## orthorhombic C1 Hf2 N3 Nb2 in No. 65
r2SCAN results
ΔEf: -1.4 eV per atom